{"compound": "CoSi2", "space_group": "Fm-3m", "system": "free-standing (111) slab, 3.07 nm thick,, 30-atomic-layer slab, both surfaces Si-terminated, unrelaxed spacing of 0.77 Å to the subsurface Co layer, ordered N adlayer (8.2 atoms/nm²) on the top surface, T = 300 K, transport along [10-1]", "method": "PBEsol on rescaled r2SCAN geometries", "remark": "not checked against measurements", "Sharvin conductance per width GSh/W at a Fermi-level offset of -0.2 eV [G₀/nm]": 30.3, "Sharvin conductance per width GSh/W at a Fermi-level offset of -0.1 eV [G₀/nm]": 29.1, "Sharvin conductance per width GSh/W at a Fermi-level offset of +0.1 eV [G₀/nm]": 25.9, "Sharvin conductance per width GSh/W at a Fermi-level offset of +0.2 eV [G₀/nm]": 24.2}
{"compound": "NbAs", "space_group": "I41md", "system": "free-standing 1.13 nm thick (112) film, 10 atomic layers, unlike faces with the top one Nb-terminated, 300 K, current along [11-1]", "method": "DFT (r2SCAN)", "remark": "not checked against measurements; magnetic here, unlike the bulk, perhaps spuriously; functionals differ widely on its moments; very sensitive to the Fermi level", "ballistic conductance per unit width [G₀/nm]": 1.06, "ballistic conductance per unit cross-sectional area [×10¹⁵ S/m²]": 0.0725, "Sharvin conductance per unit area relative to the bulk value": 2.44, "conductivity normalised by its bulk value at the same constant τ": 1.22, "percentage of ballistic conductance carried by majority-spin electrons [%]": 94}
{"compound": "MoSi2", "space_group": "I4/mmm", "system": "free-standing 1.17 nm thick (001) film, 9 atomic layers, both faces Si-terminated and cut 1.29 Å above the next Mo layer, with 9.7 F atoms/nm² adsorbed in an ordered layer on the top face, 300 K, current along [010]", "method": "DFT (r2SCAN)", "remark": "not checked against measurements", "Sharvin conductance per width GSh/W at a Fermi-level offset of -0.2 eV [G₀/nm]": 6.01, "Sharvin conductance per width GSh/W at a Fermi-level offset of -0.1 eV [G₀/nm]": 5.41, "Sharvin conductance per width GSh/W at a Fermi-level offset of +0.1 eV [G₀/nm]": 5.29, "Sharvin conductance per width GSh/W at a Fermi-level offset of +0.2 eV [G₀/nm]": 5.38}
{"compound": "Al", "space_group": "Fm-3m", "system": "free-standing (111) slab, 5.07 nm thick,, at 300 K, for charge transport in the [10-1] direction in a slab of 22 atomic planes", "method": "RPBE on rescaled r2SCAN geometries", "remark": "not checked against measurements", "ballistic conductance per unit width [G₀/nm]": 78.5, "ballistic conductance per unit cross-sectional area [×10¹⁵ S/m²]": 1.18, "Sharvin conductance per unit area relative to the bulk value": 0.817, "conductivity normalised by its bulk value at the same constant τ": 0.678}
{"compound": "Cu3Al", "space_group": "Pmmn", "system": "free-standing (100) slab, 0.21 nm thick,, 1-atomic-layer slab, lattice constant a smaller than b, T = 300 K, I ∥ [001]", "method": "RPBE on rescaled r2SCAN geometries", "remark": "not checked against measurements", "Sharvin conductance per width GSh/W at a Fermi-level offset of -0.2 eV [G₀/nm]": 3.60, "Sharvin conductance per width GSh/W at a Fermi-level offset of -0.1 eV [G₀/nm]": 3.82, "Sharvin conductance per width GSh/W at a Fermi-level offset of +0.1 eV [G₀/nm]": 4.06, "Sharvin conductance per width GSh/W at a Fermi-level offset of +0.2 eV [G₀/nm]": 4.20}
{"compound": "TaN", "space_group": "P-6m2", "system": "free-standing (0001) slab, 0.72 nm thick,, conduction along [1-100] at 300 K, ordered array of 6.7 oxygen adatoms per nm² on the upper face of 5 atomic layers ending in tantalum on both sides", "method": "PBEsol + non-self-consistent spin-orbit coupling on rescaled r2SCAN geometries", "remark": "not checked against measurements; a slightly lower magnetic state may exist", "Sharvin conductance per width GSh/W at a Fermi-level offset of -0.2 eV [G₀/nm]": 7.44, "Sharvin conductance per width GSh/W at a Fermi-level offset of -0.1 eV [G₀/nm]": 7.30, "Sharvin conductance per width GSh/W at a Fermi-level offset of +0.1 eV [G₀/nm]": 6.21, "Sharvin conductance per width GSh/W at a Fermi-level offset of +0.2 eV [G₀/nm]": 5.11}
{"compound": "TiSi2", "space_group": "Fddd", "system": "free-standing (111) slab, 1.98 nm thick,, slab of 32 atomic planes at 300 K, two silicon-terminated surfaces, each cut 0.28 Å above the next silicon plane, current flow parallel to [1-10], indexed with a shortest and c longest", "method": "RPBE on rescaled r2SCAN geometries", "remark": "not checked against measurements; partly reconstructed from the ideal cut", "Sharvin conductance per width GSh/W at a Fermi-level offset of -0.2 eV [G₀/nm]": 12.9, "Sharvin conductance per width GSh/W at a Fermi-level offset of -0.1 eV [G₀/nm]": 12.3, "Sharvin conductance per width GSh/W at a Fermi-level offset of +0.1 eV [G₀/nm]": 9.75, "Sharvin conductance per width GSh/W at a Fermi-level offset of +0.2 eV [G₀/nm]": 8.64}
{"compound": "Nb", "space_group": "Im-3m", "system": "free-standing (100) slab, 1.83 nm thick,, at 300 K, for charge transport in the [001] direction in a slab of 11 atomic planes", "method": "PBEsol + non-self-consistent spin-orbit coupling on rescaled r2SCAN geometries", "remark": "not checked against measurements", "ballistic conductance per unit width [G₀/nm]": 28.5, "ballistic conductance per unit cross-sectional area [×10¹⁵ S/m²]": 1.22, "Sharvin conductance per unit area relative to the bulk value": 0.620, "conductivity normalised by its bulk value at the same constant τ": 0.481}
{"compound": "MoP", "space_group": "P-6m2", "system": "free-standing (0001) slab, 1.75 nm thick,, thickness 11 atomic layers, two Mo-terminated surfaces, T = 300 K, I ∥ [11-20]", "method": "DFT (r2SCAN)", "remark": "not checked against measurements", "ballistic conductance per unit width [G₀/nm]": 12.5, "ballistic conductance per unit cross-sectional area [×10¹⁵ S/m²]": 0.553, "Sharvin conductance per unit area relative to the bulk value": 0.922, "conductivity normalised by its bulk value at the same constant τ": 0.601}
{"compound": "Mo", "space_group": "Im-3m", "system": "free-standing (111) slab, 0.73 nm thick,, 8 atomic planes, ordered array of 5.8 N adatoms per nm² on the upper surface, at 300 K, current flow in the [1-21] direction", "method": "PBEsol on rescaled r2SCAN geometries", "remark": "not checked against measurements", "ballistic conductance per unit width [G₀/nm]": 4.13, "ballistic conductance per unit cross-sectional area [×10¹⁵ S/m²]": 0.443, "Sharvin conductance per unit area relative to the bulk value": 0.346, "conductivity normalised by its bulk value at the same constant τ": 0.109, "G_bal/G_bal,clean along the same crystal direction": 0.579}
{"compound": "W", "space_group": "Im-3m", "system": "free-standing (110) slab, 0.9 nm thick,, at 300 K, for charge transport in the [1-1-1] direction in a slab of 4 atomic planes", "method": "RPBE on rescaled r2SCAN geometries", "remark": "not checked against measurements", "Sharvin conductance per width GSh/W at a Fermi-level offset of -0.2 eV [G₀/nm]": 15.4, "Sharvin conductance per width GSh/W at a Fermi-level offset of -0.1 eV [G₀/nm]": 15.4, "Sharvin conductance per width GSh/W at a Fermi-level offset of +0.1 eV [G₀/nm]": 15.7, "Sharvin conductance per width GSh/W at a Fermi-level offset of +0.2 eV [G₀/nm]": 17.0}
{"compound": "IrSi", "space_group": "Pnma", "system": "free-standing 0.42 nm thick (101) film, 6 atomic layers, both faces Ir-terminated and cut 0.21 Å above the next Si layer, 300 K, current along [10-1]", "method": "DFT (r2SCAN)", "remark": "not checked against measurements; partly reconstructed from the ideal cut", "Sharvin conductance per width GSh/W at a Fermi-level offset of -0.2 eV [G₀/nm]": 2.08, "Sharvin conductance per width GSh/W at a Fermi-level offset of -0.1 eV [G₀/nm]": 2.22, "Sharvin conductance per width GSh/W at a Fermi-level offset of +0.1 eV [G₀/nm]": 1.72, "Sharvin conductance per width GSh/W at a Fermi-level offset of +0.2 eV [G₀/nm]": 1.79}
{"compound": "NiAl", "space_group": "Pm-3m", "system": "free-standing 1.07 nm thick (111) film, 13 atomic layers, both faces Al-terminated, with 7.1 F atoms/nm² adsorbed in an ordered layer on the top face, 300 K, current along [10-1]", "method": "DFT (r2SCAN)", "remark": "not checked against measurements", "ballistic conductance per unit width [G₀/nm]": 9.02, "ballistic conductance per unit cross-sectional area [×10¹⁵ S/m²]": 0.651, "Sharvin conductance per unit area relative to the bulk value": 0.633, "conductivity normalised by its bulk value at the same constant τ": 0.510, "G_bal/G_bal,clean along the same crystal direction": 0.957}
{"compound": "TiN", "space_group": "Fm-3m", "system": "free-standing (111) slab, 3.06 nm thick,, thickness 25 atomic layers, two Ti-terminated surfaces, T = 300 K, I ∥ [10-1]", "method": "DFT (r2SCAN)", "remark": "not checked against measurements; magnetic here, unlike the bulk, perhaps spuriously", "ballistic conductance per unit width [G₀/nm]": 27.7, "ballistic conductance per unit cross-sectional area [×10¹⁵ S/m²]": 0.702, "Sharvin conductance per unit area relative to the bulk value": 0.559, "conductivity normalised by its bulk value at the same constant τ": 0.352, "percentage of ballistic conductance carried by majority-spin electrons [%]": 49}
{"compound": "CuAl2", "space_group": "I4/mcm", "system": "free-standing (100) slab, 2.9 nm thick,, 29-layer slab, Al-terminated on both sides, outermost Al–Al interlayer spacing 1.09 Å before relaxation, transport along [010] at 300 K", "method": "RPBE on rescaled r2SCAN geometries", "remark": "not checked against measurements", "Sharvin conductance per width GSh/W at a Fermi-level offset of -0.2 eV [G₀/nm]": 28.4, "Sharvin conductance per width GSh/W at a Fermi-level offset of -0.1 eV [G₀/nm]": 29.1, "Sharvin conductance per width GSh/W at a Fermi-level offset of +0.1 eV [G₀/nm]": 27.5, "Sharvin conductance per width GSh/W at a Fermi-level offset of +0.2 eV [G₀/nm]": 28.2}
{"compound": "Ag", "space_group": "Fm-3m", "system": "free-standing (100) slab, 1.85 nm thick,, at 300 K, for charge transport in the [011] direction in a slab of 9 atomic planes", "method": "PBEsol on rescaled r2SCAN geometries", "remark": "not checked against measurements", "ballistic conductance per unit width [G₀/nm]": 20.8, "ballistic conductance per unit cross-sectional area [×10¹⁵ S/m²]": 0.885, "Sharvin conductance per unit area relative to the bulk value": 0.957, "conductivity normalised by its bulk value at the same constant τ": 0.896}
{"compound": "RhSi", "space_group": "Pnma", "system": "free-standing (001) slab, 0.32 nm thick,, 4-atomic-layer slab, both surfaces Si-terminated, unrelaxed spacing of 0.93 Å to the subsurface Rh layer, T = 300 K, transport along [100]", "method": "PBEsol on rescaled r2SCAN geometries", "remark": "not checked against measurements; the relaxation wasn't fully converged; functionals differ widely on its moments", "ballistic conductance per unit width [G₀/nm]": 5.07, "ballistic conductance per unit cross-sectional area [×10¹⁵ S/m²]": 1.24, "Sharvin conductance per unit area relative to the bulk value": 10.4, "conductivity normalised by its bulk value at the same constant τ": 15.1}
{"compound": "Os", "space_group": "P63/mmc", "system": "free-standing (0001) slab, 1.73 nm thick,, at 300 K, for charge transport in the [11-20] direction in a slab of 8 atomic planes", "method": "DFT (r2SCAN)", "remark": "not checked against measurements", "ballistic conductance per unit width [G₀/nm]": 29.5, "ballistic conductance per unit cross-sectional area [×10¹⁵ S/m²]": 1.32, "Sharvin conductance per unit area relative to the bulk value": 1.13, "conductivity normalised by its bulk value at the same constant τ": 1.01}
{"compound": "Au", "space_group": "Fm-3m", "system": "free-standing (100) slab, 1.86 nm thick,, at 300 K, for charge transport in the [001] direction in a slab of 9 atomic planes", "method": "PBEsol on rescaled r2SCAN geometries", "remark": "not checked against measurements", "ballistic conductance per unit width [G₀/nm]": 19.5, "ballistic conductance per unit cross-sectional area [×10¹⁵ S/m²]": 0.821, "Sharvin conductance per unit area relative to the bulk value": 0.929, "conductivity normalised by its bulk value at the same constant τ": 0.891}
{"compound": "Ir", "space_group": "Fm-3m", "system": "free-standing 0.68 nm thick (110) film, 5 atomic layers, with 9.5 Cl atoms/nm² adsorbed in an ordered layer on the top face, 300 K, current along [1-10]", "method": "RPBE on rescaled r2SCAN geometries", "remark": "not checked against measurements; functionals differ widely on its moments; the adsorbed atoms are so close that they probably repel and overlap", "ballistic conductance per unit width [G₀/nm]": 14.2, "ballistic conductance per unit cross-sectional area [×10¹⁵ S/m²]": 1.61, "Sharvin conductance per unit area relative to the bulk value": 0.806, "conductivity normalised by its bulk value at the same constant τ": 0.501, "G_bal/G_bal,clean along the same crystal direction": 0.975}
{"compound": "Co", "space_group": "Fm-3m", "system": "free-standing 0.52 nm thick (100) film, 3 atomic layers, 300 K, current along [011]", "method": "DFT (PBEsol)", "remark": "not checked against measurements", "ballistic conductance per unit width [G₀/nm]": 12.7, "ballistic conductance per unit cross-sectional area [×10¹⁵ S/m²]": 1.90, "Sharvin conductance per unit area relative to the bulk value": 1.14, "conductivity normalised by its bulk value at the same constant τ": 1.15, "percentage of ballistic conductance carried by majority-spin electrons [%]": 33}
{"compound": "Cu", "space_group": "Fm-3m", "system": "free-standing (100) slab, 0.18 nm thick,, conduction along [011] at 300 K, thickness of 1 atomic plane", "method": "DFT (r2SCAN)", "remark": "not checked against measurements", "Sharvin conductance per width GSh/W at a Fermi-level offset of -0.2 eV [G₀/nm]": 3.14, "Sharvin conductance per width GSh/W at a Fermi-level offset of -0.1 eV [G₀/nm]": 3.17, "Sharvin conductance per width GSh/W at a Fermi-level offset of +0.1 eV [G₀/nm]": 3.26, "Sharvin conductance per width GSh/W at a Fermi-level offset of +0.2 eV [G₀/nm]": 3.30}
{"compound": "Al3Sc", "space_group": "Pm-3m", "system": "free-standing 1.02 nm thick (100) film, 5 atomic layers, both faces Al-terminated, with 6 O atoms/nm² adsorbed in an ordered layer on the top face, 300 K, current along [010]", "method": "RPBE on rescaled r2SCAN geometries", "remark": "not checked against measurements", "Sharvin conductance per width GSh/W at a Fermi-level offset of -0.2 eV [G₀/nm]": 4.32, "Sharvin conductance per width GSh/W at a Fermi-level offset of -0.1 eV [G₀/nm]": 4.79, "Sharvin conductance per width GSh/W at a Fermi-level offset of +0.1 eV [G₀/nm]": 5.79, "Sharvin conductance per width GSh/W at a Fermi-level offset of +0.2 eV [G₀/nm]": 5.77}
{"compound": "PtAl", "space_group": "P213", "system": "free-standing (111) slab, 1.69 nm thick,, 24-atomic-layer slab, asymmetrically terminated, top ending in Pt and truncated 0.87 Å above the next Al layer, 300 K, J ∥ [1-21]", "method": "PBEsol + non-self-consistent spin-orbit coupling on rescaled r2SCAN geometries", "remark": "not checked against measurements", "Sharvin conductance per width GSh/W at a Fermi-level offset of -0.2 eV [G₀/nm]": 4.15, "Sharvin conductance per width GSh/W at a Fermi-level offset of -0.1 eV [G₀/nm]": 4.43, "Sharvin conductance per width GSh/W at a Fermi-level offset of +0.1 eV [G₀/nm]": 3.94, "Sharvin conductance per width GSh/W at a Fermi-level offset of +0.2 eV [G₀/nm]": 3.30}
{"compound": "TaP", "space_group": "I41md", "system": "free-standing 0.66 nm thick (100) film, 4 atomic layers, 300 K, current along [001]", "method": "PBEsol on rescaled r2SCAN geometries", "remark": "not checked against measurements", "Sharvin conductance per width GSh/W at a Fermi-level offset of -0.2 eV [G₀/nm]": 1.43, "Sharvin conductance per width GSh/W at a Fermi-level offset of -0.1 eV [G₀/nm]": 1.26, "Sharvin conductance per width GSh/W at a Fermi-level offset of +0.1 eV [G₀/nm]": 2.44, "Sharvin conductance per width GSh/W at a Fermi-level offset of +0.2 eV [G₀/nm]": 3.32}
{"compound": "PtSi", "space_group": "Pnma", "system": "free-standing (100) slab, 0.56 nm thick,, 8-atomic-layer slab, both surfaces Si-terminated, unrelaxed spacing of 0.96 Å to the subsurface Pt layer, T = 300 K, transport along [010]", "method": "PBEsol on rescaled r2SCAN geometries", "remark": "not checked against measurements", "Sharvin conductance per width GSh/W at a Fermi-level offset of -0.2 eV [G₀/nm]": 5.96, "Sharvin conductance per width GSh/W at a Fermi-level offset of -0.1 eV [G₀/nm]": 6.20, "Sharvin conductance per width GSh/W at a Fermi-level offset of +0.1 eV [G₀/nm]": 4.77, "Sharvin conductance per width GSh/W at a Fermi-level offset of +0.2 eV [G₀/nm]": 4.38}
{"compound": "Ru", "space_group": "P63/mmc", "system": "free-standing (0001) slab, 0.64 nm thick,, 3 atomic planes, ordered array of 7.9 N adatoms per nm² on the upper surface, at 300 K, current flow in the [11-20] direction", "method": "DFT (r2SCAN)", "remark": "not checked against measurements", "Sharvin conductance per width GSh/W at a Fermi-level offset of -0.2 eV [G₀/nm]": 10.6, "Sharvin conductance per width GSh/W at a Fermi-level offset of -0.1 eV [G₀/nm]": 11.4, "Sharvin conductance per width GSh/W at a Fermi-level offset of +0.1 eV [G₀/nm]": 11.2, "Sharvin conductance per width GSh/W at a Fermi-level offset of +0.2 eV [G₀/nm]": 11.0}
{"compound": "NbSi2", "space_group": "P6222", "system": "free-standing 0.88 nm thick (0001) film, 4 atomic layers, 300 K, current along [10-10]", "method": "PBEsol on rescaled r2SCAN geometries", "remark": "not checked against measurements", "ballistic conductance per unit width [G₀/nm]": 6.87, "ballistic conductance per unit cross-sectional area [×10¹⁵ S/m²]": 0.609, "Sharvin conductance per unit area relative to the bulk value": 1.75, "conductivity normalised by its bulk value at the same constant τ": 1.53}
{"compound": "NiSi2", "space_group": "Fm-3m", "system": "free-standing (111) slab, 1.24 nm thick,, 12-atomic-layer slab, both surfaces Si-terminated, unrelaxed spacing of 0.78 Å to the subsurface Ni layer, ordered O adlayer (8 atoms/nm²) on the top surface, T = 300 K, transport along [1-21]", "method": "DFT (r2SCAN)", "remark": "not checked against measurements", "Sharvin conductance per width GSh/W at a Fermi-level offset of -0.2 eV [G₀/nm]": 4.82, "Sharvin conductance per width GSh/W at a Fermi-level offset of -0.1 eV [G₀/nm]": 5.80, "Sharvin conductance per width GSh/W at a Fermi-level offset of +0.1 eV [G₀/nm]": 7.37, "Sharvin conductance per width GSh/W at a Fermi-level offset of +0.2 eV [G₀/nm]": 7.27}
{"compound": "Pt", "space_group": "Fm-3m", "system": "free-standing (100) slab, 1.76 nm thick,, at 300 K, for charge transport in the [001] direction in a slab of 9 atomic planes", "method": "DFT (PBEsol)", "remark": "not checked against measurements", "ballistic conductance per unit width [G₀/nm]": 37.9, "ballistic conductance per unit cross-sectional area [×10¹⁵ S/m²]": 1.67, "Sharvin conductance per unit area relative to the bulk value": 0.762, "conductivity normalised by its bulk value at the same constant τ": 0.563}
{"compound": "Pd2Si", "space_group": "P-62m", "system": "free-standing 0.32 nm thick (11-20) film, 5 atomic layers, unlike faces with the top one Pd-terminated and cut 0.44 Å above the next Pd layer, 300 K, current along [0001]", "method": "DFT (r2SCAN)", "remark": "not checked against measurements", "Sharvin conductance per width GSh/W at a Fermi-level offset of -0.2 eV [G₀/nm]": 2.62, "Sharvin conductance per width GSh/W at a Fermi-level offset of -0.1 eV [G₀/nm]": 2.35, "Sharvin conductance per width GSh/W at a Fermi-level offset of +0.1 eV [G₀/nm]": 1.60, "Sharvin conductance per width GSh/W at a Fermi-level offset of +0.2 eV [G₀/nm]": 2.09}
{"compound": "WSi2", "space_group": "I4/mmm", "system": "free-standing (110) slab, 0.68 nm thick,, 3 atomic planes, ordered array of 5.6 O adatoms per nm² on the upper surface, at 300 K, current flow in the [1-10] direction", "method": "DFT (r2SCAN)", "remark": "not checked against measurements", "Sharvin conductance per width GSh/W at a Fermi-level offset of -0.2 eV [G₀/nm]": 5.90, "Sharvin conductance per width GSh/W at a Fermi-level offset of -0.1 eV [G₀/nm]": 6.86, "Sharvin conductance per width GSh/W at a Fermi-level offset of +0.1 eV [G₀/nm]": 4.44, "Sharvin conductance per width GSh/W at a Fermi-level offset of +0.2 eV [G₀/nm]": 3.45}